Calculated properties

With SevenNet-l3i5 (machine-learned potential), we obtain for Al$_{2}$ZnSc$_{3}$ [P4/mmm] (remark: doubtful: it relaxed to a cell whose proportions differ from the given one's by over 8%) a volume of 19 Å³/atom.
With HSE06 hybrid DFT, we obtain for Sn$_{4}$Au$_{4}$Cu$_{3}$In(100) surface [C2/m] (13.2 Å film) a work function of 4.5 eV.
With HSE06 hybrid DFT, we obtain for $\mathrm{Te_{i}}^{0}$ in ZnCdSeTe [I2$_{1}$2$_{1}$2$_{1}$] (32-atom cell) a calculated widest gap near the Fermi level of 1.001 eV and a calculated gap between filled and empty levels of 1.001 eV.
With DFT (PBEsol), we obtain for $\mathrm{V_{In}}^{0}$ (site 3 of 5) in AlIn$_{5}$N$_{5}$As [P1] (24-atom cell) (remark: doubtful: a missing or small moment may come from starting with too little spin, or none) a density of states within about 0.4 eV of the Fermi level of 0.327 states/eV per atom.
With r2SCAN meta-GGA, we obtain for In$_{2}$PdSc [C2/m] a density of states within about 0.4 eV of the Fermi level of 0.548 states/eV per atom.
With DFT (PBEsol), we obtain for the (11-20) surface of InB3N4 [P3m1] (5.5 Å film) (remark: doubtful: the cells may differ in a second way, such as a distortion that only some of them made, so their differences needn't come from the stated change) a surface energy of -1.5 J/m2.
With DFT (PBEsol), we obtain for Ta3TiV6W2 [R3m] a density of states within about 0.4 eV of the Fermi level of 1.060 states/eV per atom, a highest zone-centre vibration of the computed cell of 394.6 cm⁻¹ and an energy of mixing from Ta2V3W and Ti2V3W in the R-3m structure of -0.563 meV/atom.
Calculations on $\mathrm{Li_{Ag}}$ in Al$_{7}$AgCa$_{2}$ [P-4m2] (1 in 4) with DFT (PBEsol) yield a density of states within about 0.4 eV of the Fermi level of 0.277 states/eV per atom.
Calculations on MgBaGe [Pnma] with DFT-LDA yield an energy of formation of -0.6 eV/atom.
With HSE06 hybrid DFT, we obtain for In$_{2}$Cu$_{2}$Sb(010) surface [C2/m] (11.5 Å film) a density of states within about 0.2 eV of the Fermi level of 0.283 states/eV per atom.
With MACE-MPA-0 (machine-learned potential), we obtain for a neutral Pt vacancy (site 2 of 5) in Pt7Ag5 [Pmm2] (36-atom cell, Pt-rich) a defect formation energy of 0.8 eV.
Calculations on a neutral Al vacancy (next to 4 Al, 4 Ni and 4 Ti) in Ti2TaNi2Al5 [P4/mbm] (40-atom cell) with r2SCAN meta-GGA yield a density of states within about 0.4 eV of the Fermi level of 0.575 states/eV per atom.
With r²SCAN+D3(BJ)-ATM, we obtain for the (100) surface of CdZn4S3Te2 [Imm2] (8.1 Å film) a surface energy of 0.4 J/m2.
With HSE12s, we obtain for Os substituting for Co in Ca2CoNiN2 [Pmmm] (1 in 4) a largest spin moment on one atom of 2.307 μB.
Calculations on vanadium on the Ge site in half-Heusler PtTiGe (12.5% V) with r2SCAN meta-GGA yield a lattice constant a of 5.967 Å, a mean distance from the doped site to its 4 nearest neighbours of 2.528 Å and a change in volume per atom of 0.863 %.
With DFT-LDA, we obtain for $\mathrm{In_{Cd}}$ in Zn$_{2}$SnCdO$_{4}$ [Pm] (1 in 4) (remark: doubtful) a net spin moment of the cell of 0.002 μB and a largest spin moment on one atom of 0.000 μB.